Simulation summary

r2SCAN meta-GGA gives La2IrSn2 (space group C2/m) a calculated bandgap energy of 0.00 eV.

HSE06 hybrid DFT predicts that aluminum tantalate (space group C2/m) has a calculated minimum direct band gap of 6.11 eV, a calculated band gap including spin-orbit coupling of 5.78 eV and a calculated SOC-corrected minimum direct gap of 6.09 eV.

r2SCAN meta-GGA predicts that the Mössbauer signal from 119Sn nuclei in GaSnTaO6 (space group P-31c) has a Sn Mössbauer isomer shift with respect to CaSnO3 or SnO2 of 0.01 mm/s, an electric quadrupole splitting at the tin nucleus of 0.04 mm/s, an electric field gradient (EFG) Vzz at tin nuclei of -0.44 ×10²¹ V/m² and a ηQ(Sn) of 0.00.

r2SCAN meta-GGA gives Ca2Au3Al4Ge2 (space group Cmmm) a calculated bandgap energy of 0.00 eV.

r2SCAN+U gives Cd2Fe3O8 (space group C2) an effective density of states in the valence band at 300 K of 3.6e+20 cm⁻³, a VB1–VB2 splitting in the spin channel of the VBM of 0.43 eV and an energy distance to the opposite-spin VBM of 0.02 eV.

r2SCAN meta-GGA predicts that Ti5NbFe6 (space group Immm) has a saturation magnetization of 0.25 T and a spin polarisation at the Fermi level of -3 %.

r2SCAN shifted to the HSE06 gap predicts that NaCu2PSe4 (space group I-42m) has a long-wavelength refractive index of 2.71, a high-frequency dielectric constant ε∞ of 7.36, an index of refraction at 589 nm of 3.17, a long-wavelength birefringence of 0.018, a birefringence Δn at 589 nm of 0.071 and an optical absorption edge at 1 μm⁻¹ (direct transitions only) of 2.22 eV.

r2SCAN meta-GGA gives Hf6Zn5Ga (space group Immm) a mean interband ε″ (800–2500 nm) of 25.